Computed values

Crystal & Symmetry & Functional & Remark & Enthalpy of formation [eV per atom] \\
\hline
Ca2HfZrO6 & I4/m & DFT (PBE) & doubtful: it includes the strain energy of another functional's geometry & -3.28 \\
GaInAsSb & C2/m & DFT (PBEsol) & - & 0.01 \\
AlVN2H & P-6m2 & PET-OMat-S (machine-learned potential) & - & -0.43 \\
WSnS4 & Pmn2_1 & r2SCAN+rVV10 & doubtful: it includes the strain energy of another functional's geometry & -0.54 \\